{"formula": "oxygen interstitial (O_i) in the vicinity of the SiO2–4H-SiC(1-100) interface", "case": "0.1 Å into the amorphous SiO2 from interface 2, bonded to 3 Si at charge +2, bonded to 2 Si at charge -2", "xc": "HSE06 hybrid DFT", "remark": "one site in one model; its rebonding leaves an atom further out short of a bond; its depth differs with its charge; this method missed its lab check", "defect effective U parameter centered on charge state -1 [eV]": -0.62}
{"formula": "an O vacancy near the interface of amorphous La2O3 on amorphous SiO2", "case": "4.6 Å into the amorphous SiO2 from interface 2, at a site bonded to 2 Si", "xc": "HISS", "remark": "one site in one model; includes a wider rearrangement of the stack; not converged with the cell's size; the same calculation in HSE06 missed its lab check", "defect effective U parameter centered on charge state 0 [eV]": 4.61}
{"formula": "O_i point defect near the interface of a-Al2O3 on a-InGa3Zn2O8", "case": "4.4 Å into the amorphous InGa3Zn2O8 from interface 1, bonded to 1 In + 2 O at charge +2, bonded to 1 Ga + 1 In + 1 Zn at charge -2", "xc": "TASK", "remark": "one site in one model; the defect moves or rebonds away from this site; its depth differs with its charge; the same calculation in HSE06 missed its lab check", "defect effective U parameter centered on charge state 0 [eV]": 0.80, "defect effective U parameter centered on charge state -1 [eV]": -0.31}
{"formula": "carbon interstitial (C_i) in the vicinity of the Al2O3–4H-SiC(0001) interface", "case": "0.7 Å into the amorphous Al2O3 from interface 1, the Si face, (0001), of 4H-SiC against Al2O3, bonded to 1 C + 3 Si at charge +2, bonded to 4 Si at charge -2", "xc": "HISS", "remark": "one site in one model; includes a wider rearrangement of the stack; the defect moves or rebonds away from this site; not converged with the cell's size; the same calculation in HSE06 missed its lab check", "defect effective U parameter centered on charge state -1 [eV]": -1.04}
{"formula": "O vacancy near the interface of HfO2/SiO2 on Si(110)", "case": "0.1 Å into the amorphous HfO2 from interface 2, the first interface of SiO2 with HfO2, at a site bonded to 2 Hf + 1 Si", "xc": "HISS", "remark": "one site in one model; a nearby site is lower; a lower state of another sort isn't counted; a lower structure may be missing; the same calculation in HSE06 missed its lab check", "defect effective U parameter centered on charge state +1 [eV]": 0.56}
{"formula": "a Si vacancy near the interface of Si3N4 on Si(111)", "case": "0.7 Å into the Si from interface 1, at a site bonded to 1 N + 3 Si", "xc": "TASK", "remark": "one site in one model; a nearby site is lower; a lower state of another sort isn't counted; the same calculation in HSE06 missed its lab check", "defect effective U parameter centered on charge state -1 [eV]": 0.53}
{"formula": "Ga vacancy near the pseudomorphic Al0.25Ga0.75N/GaN(0001) interface", "case": "3.5 Å into the Al0.25Ga0.75N from interface 2, the N face, (000-1), of GaN against Al0.25Ga0.75N, at a site bonded to 4 N", "xc": "r2SCAN meta-GGA", "remark": "one site in one model; a broken-symmetry spin state; the same calculation in HSE06 missed its lab check", "defect effective U parameter centered on charge state 0 [eV]": 0.93}
{"formula": "Ga vacancy near the interface of SiO2 on the polar faces of GaN", "case": "3.9 Å into the GaN from interface 2, the N face, (000-1), of GaN against SiO2, at a site bonded to 4 N", "xc": "r2SCAN meta-GGA", "remark": "one site in one model; the defect moves or rebonds away from this site; not converged with the cell's size; the same calculation in HSE06 missed its lab check", "defect effective U parameter centered on charge state +1 [eV]": -0.49}
{"formula": "O_i point defect near the interface of a-SiO2 on a-InGaZnO4", "case": "1.2 Å into the amorphous InGaZnO4 from interface 1, bonded to 1 In + 1 O at charge +2, bonded to 2 Ga + 1 In at charge -2", "xc": "TASK", "remark": "one site in one model; includes a wider rearrangement of the stack; the defect moves or rebonds away from this site; not converged with the cell's size; the same calculation in HSE06 missed its lab check", "defect effective U parameter centered on charge state +1 [eV]": 0.18}
{"formula": "missing oxygen atom near the interface of o-Hf0.5Zr0.5O2(100) on a-Al2O3", "case": "1.0 Å into the amorphous Al2O3 from interface 2, at a site bonded to 2 Al + 1 Zr", "xc": "HISS", "remark": "one site in one model; a lower structure may be missing; the same calculation in HSE06 missed its lab check", "defect effective U parameter centered on charge state +1 [eV]": 0.48}
{"formula": "N on O's site near the interface of amorphous HfO2 on amorphous InGa3Zn2O8", "case": "2.3 Å into the amorphous InGa3Zn2O8 from interface 1, at a site bonded to 2 Ga + 1 In", "xc": "HSE06 hybrid DFT", "remark": "one site in one model; includes a wider rearrangement of the stack; not converged with the cell's size; this method missed its lab check", "defect effective U parameter centered on charge state +2 [eV]": -0.41, "defect effective U parameter centered on charge state +1 [eV]": 0.24, "defect effective U parameter centered on charge state 0 [eV]": 0.22}
{"formula": "As vacancy near the pseudomorphic In0.5Al0.5As/In0.5Ga0.5As(001) interface", "case": "8.1 Å into the In0.5Al0.5As from interface 2, at a site bonded to 2 Al + 2 In", "xc": "r2SCAN meta-GGA", "remark": "one site in one model; the defect moves or rebonds away from this site; includes a wider rearrangement of the stack; not converged with the cell's size; the same calculation in HSE06 missed its lab check", "defect effective U parameter centered on charge state -2 [eV]": -0.15}
{"formula": "O_i point defect near the interface of a-HfO2 on a-In3GaZn2O8", "case": "4.3 Å into the amorphous In3GaZn2O8 from interface 2, bonded to 2 In + 2 Zn at charge +2, bonded to 3 In + 1 Zn at charge -2", "xc": "TASK", "remark": "one site in one model; the defect moves or rebonds away from this site; its depth differs with its charge; the same calculation in HSE06 missed its lab check", "defect effective U parameter centered on charge state +1 [eV]": 0.32}
{"formula": "near-interface H_i at the In0.5Ga0.5As(110)/Al2O3 interface", "case": "8.0 Å into the In0.5Ga0.5As from interface 2, the lower (110) face of In0.5Ga0.5As against Al2O3, bonded to 1 As at charge +1, bonded to 1 Ga at charge -1", "xc": "HISS", "remark": "one site in one model; its depth differs with its charge; the same calculation in HSE06 missed its lab check", "defect effective U parameter centered on charge state 0 [eV]": -0.99}
{"formula": "In vacancy near the pseudomorphic In0.5Ga0.5As/InP(001) interface", "case": "8.1 Å into the In0.5Ga0.5As from interface 1, at a site bonded to 4 As", "xc": "HISS", "remark": "one site in one model; the defect moves or rebonds away from this site; the same calculation in HSE06 missed its lab check", "defect effective U parameter centered on charge state -1 [eV]": 0.30}
{"formula": "interstitial O near the interface of amorphous Al2O3 on amorphous In3GaZn2O8", "case": "2.4 Å into the amorphous In3GaZn2O8 from interface 1, bonded to 2 Ga + 1 O at charge +2, bonded to 2 Ga + 1 Zn at charge -2", "xc": "HSE06 hybrid DFT", "remark": "one site in one model; the defect moves or rebonds away from this site; not converged with the cell's size; its depth differs with its charge; this method missed its lab check", "defect effective U parameter centered on charge state -1 [eV]": -1.32}